Simulation summary

1. Pd8SbTe2 in C2/m, (100) surface, 7.1 Å film: DFT (PBEsol) γ_surf 0.66 J/m^2
2. Ba3Fe2O5Te in P4/mmm, no. 123, N_O defect (site 2 of 2), 1 out of 15: r2SCAN meta-GGA (remark: not the ground state) c lattice constant 12.20 Å, avg. dopant–NN distance (2 neighbors) 1.913 Å, change in average atomic volume 0.463 %
3. (111)-oriented YbSn3 surface in Pm-3m, no. 221, d_slab = 10.7 Å: r2SCAN+D3(BJ) workfunction 3.84 eV
4. Hf4TiCN4 in I4/m, neutral Hf vacancy, 30-atom cell, from the pure elements: r2SCAN meta-GGA formation enthalpy 2.69 eV
5. (10-10)-oriented MnFeAs surface in P-62m, no. 189, d_slab = 21.4 Å: HISS workfunction 4.16 eV
6. FeNb2O6 in C2/m, (010) surface, 3.7 Å film: HSE06 hybrid DFT net magnetization 0.44 μ_B/atom
7. (110)-oriented CrPd3Au surface in C2/c, no. 15, d_slab = 8.6 Å: MS1 (remark: not the ground state) DOS within ~0.2 eV of EF 0.756 states/eV per atom, spin polarization P close to the Fermi level 46.16 %, largest atomic spin magnetic moment 3.658 μ_B
8. (001)-oriented RuRh5Al6 surface in Immm, no. 71, d_slab = 18.9 Å: MGGAC DOS within ~0.2 eV of EF 0.260 states/eV per atom